the aqueous cleavage of the Ge-Sn bond of GeH2(OH)-SnH3 (a cluster model of GeSn) by HF, 3 further explicit waters, etchant at 1 mol/L, associative path by LC-ωPBE-D3(BJ)/SMD//B3LYP-D4 (remark: this method missed its lab check; the change with temperature is unreliable) -> log10 of the Eyring rate constant per bond (s⁻¹) at 80 °C and 1 M etchant -7.2
OH⁻-induced splitting of In(OH)2(H2O)-PH2 (InP model cluster) at its In–P bond under aqueous conditions, 3 further explicit waters, etchant at 1 mol/L, hydrolysis by DLPNO-CCSD(T)/CBS//B3LYP-D4 plus ωB97M-V/SMD solvation (remark: this method missed its lab check; the change with temperature is unreliable; the metal has fewer neighbors than in many solids, so may react far more easily than its film; the metal may hold too few waters; ωB97M-V's barriers on metals are below measured ones) -> log10 of the Eyring rate constant per bond (s⁻¹) at 80 °C and 1 M etchant -4.3
reaction of the F⁻ anion with GeH(SiH3)2–SiH3 (model compound for SiGe) that cleaves the Ge–Si linkage in water, 3 further explicit waters, etchant at 1 mol/L, direct path with no adduct by ωB97M-V/C-PCM//B3LYP-D4 (remark: this method missed its lab check; the change with temperature is unreliable; ωB97M-V's barriers for Ge and SiGe are far above those from measured etch rates) -> log10 of the Eyring rate constant per bond (s⁻¹) at 80 °C and 1 M etchant -14.5
the aqueous cleavage of the B-O bond of [B(OH)F2-OSiH3]⁻ (a cluster model of borosilicate glass) by H3PO4, 3 further explicit waters, etchant at 1 mol/L, dissociative path by ωB97M-V/C-PCM//B3LYP-D4 (remark: this method missed its lab check; the change with temperature is unreliable; rough, as its top isn't a saddle) -> log10 of the Eyring rate constant per bond (s⁻¹) at 80 °C and 1 M etchant 2.8, log10 of the Eyring rate constant per bond (s⁻¹) at 160 °C and 1 M etchant 3.0